Computed values

With DFT (PBEsol), we obtain for BaSr2Nb2O8 (No. 160) a hole effective mass (harmonic mean over directions) of 2.512 m₀.
With HSE06 hybrid DFT, we obtain for the (100) BaCaZnP2 surface (No. 36) (8.3 Å film) a computed Eg^dir of 1.470 eV.
Calculations on a Ga substitutional on Si (site 2 of 3) in SiC (No. 5) (1 in 15) with r2SCAN meta-GGA yield a N(E) within ~0.4 eV of EF of 0.141 states/eV per atom.
With DFT-LDA, we obtain for a neutral Sc-on-Mo antisite in CaSc2MoO6 (No. 146) (40-atom cell, from the pure elements) (remark: doubtful: it includes the strain energy of another functional's geometry) an E_f of -5.84 eV.
Calculations on the (100) surface of TaWMo (Fmm2) (7.9 Å film) with r²SCAN+rVV10 yield a N(E) within ~0.2 eV of EF of 0.944 states/eV per atom.
Calculations on a neutral Cd-on-Te antisite (site 3 of 6) in Cd4SeTe3 (No. 6) (32-atom cell) with DFT (PBEsol) yield a computed largest energy gap near the Fermi level of 0.488 eV and a computed energy gap between occupied and unoccupied states of 0.000 eV.
With HSE06 hybrid DFT, we obtain for the (001) surface of KTlCdSnTe4 (I222) (12.7 Å film) a VBM depth below vacuum of 5.92 eV.
Calculations on an Ag substitutional on Cu in CuBC4N4 (No. 215) (1 in 4) with r2SCAN meta-GGA yield a computed largest energy gap near the Fermi level of 3.418 eV and a computed energy gap between occupied and unoccupied states of 3.418 eV.
With SevenNet-l3i5 (machine-learned potential), we obtain for a Pb substitutional on Nb (site 2 of 2) in monoclinic Nb6C5 (1 in 18) a substitutional energy of 5.79 eV.
With r2SCAN meta-GGA, we obtain for the neutral In self-interstitial in YInSe3 (No. 148) (30-atom cell, from the pure elements) an E_f of 1.34 eV.
Calculations on Ti8Al3 (No. 12) with DFT (PBEsol) yield a N(E) within ~0.4 eV of EF of 1.071 states/eV per atom.
Calculations on a neutral Ni vacancy (site 1 of 5) in CrNi14Ga (No. 123) (32-atom cell) with r2SCAN meta-GGA yield an average outward displacement of the defect's nearest neighbors of -0.027 angstrom and a max. displacement of host atoms of 0.034 angstrom.